Simulation summary

TiWCr<sub>4</sub> intermetallic (F-43m, No. 216) / r2SCAN / plasma frequency: 4.08 eV / root-mean-square Fermi velocity: 3.01 ×10⁵ m/s / electrical resistivity times electron MFP: 9.68 ×10⁻¹⁶ Ω m²